Computed values

Crystal, Symmetry, Method, Surface energy γ [J/m2]
Zn2PtTa4(10-10) surface, "P6/mmm, #191", r2SCAN meta-GGA, 2.35
In3AgPdRh4Mn3(001) surface, "P2_1, #4", r2SCAN meta-GGA, 1.04